{"formula": "PbMg5TeSSe4", "sg": "Cm, monoclinic", "xc": "B3LYP", "remark": "doubtful: it includes the strain energy of another functional's geometry", "energy of mixing ΔE_mix (reference states: PbMg5S2Se4 and PbMg5Te2Se4, both in space group Cm) [meV atom⁻¹]": 14.98}